Computed values

transition-state theory on optB88-vdW//r²SCAN+rVV10 (no better than guessing on published processes) predicts that the initial uptake of tricarbonyl(trimethylenemethane)ruthenium with no inhibitor on bare Ru(0001) versus amorphous Si3N4 with 4.3 F and 4.3 NH per nm² (precursor pressure at the surface 10 Pa) (remark: r2SCAN+rVV10 missed its lab check on sticking probabilities; first steps on ideal surfaces, not a film's selectivity; one patch of a glass that a learned potential made; the limits are for a further step that takes 1 s or no time; the slab has a lower form; this approach missed its lab check on selectivity; uptake on Ru(0001) may be too high; uptake on fluorinated Si3N4 may be too low) has a lower limit of log10 of the uptake rate on Ru(0001) over that on fluorinated Si3N4 (250 °C) of 10.9, a lower limit of log10 of the uptake rate on Ru(0001) over that on fluorinated Si3N4 (350 °C) of 9.9, a upper limit of log10 of the uptake rate on Ru(0001) over that on fluorinated Si3N4 (250 °C) of 13.4 and a upper limit of log10 of the uptake rate on Ru(0001) over that on fluorinated Si3N4 (350 °C) of 12.7.